Simulation summary

Crystal & Case & Theory & Remark & Result \\
\hline
gaseous HfH2F⁻ & singlet, anion of: fluorodihydridohafnium & ωB97X-D3(BJ) & - & Hirshfeld charge on the Hf atom -0.14 e; Hirshfeld charge on each H atom -0.27 e; Hirshfeld charge on the F atom -0.33 e \\
the gas-phase dissociative ionization e⁻ + GeMe2Cl → GeMeCl + CH3⁺ + 2 e⁻ & - & CCSD(T)//ωB97X-D3(BJ) & not checked against measurements & thermochemical threshold energy at 0 K 11.51 eV \\
InGaZnO$_4$ (amorphous, quench rate = 270 K/ps) & In atom (bonded to 5 O; 3.51 Å from the defect) at an O vacancy (charge +2; the missing O was bonded to 2 In and 2 Zn; nearest metals In at 2.4 Å, Zn at 2.4 Å, In at 2.4 Å, Zn at 2.5 Å and Zn at 3.2 Å) & LAK on r²SCAN geometries & such values missed their lab check, which had only other elements; a learned potential made the glass & quadrupole coupling C_Q of ¹¹⁵In -323 MHz \\
monoclinic P21/c HfO$_2$ with 6.25% cation-site Sc doping and 1.56% of O sites vacant for charge compensation & ε$_{xx}$ = ε$_{yy}$ = 0% referred to the polar phase's (001) plane, this phase's own lowest-energy orientation, one SQS realization, Hf$_{30}$Sc$_2$O$_{63}$ & r²SCAN+rVV10 & - & mean Born effective charge of Sc 3.86 e; mean Born effective charge of Hf 5.11 e; mean Born effective charge of O -2.55 e \\